r²SCAN+rVV10 predicts that NbSe2I2 in C2/m has an atomic volume of 30.3 Å³/atom.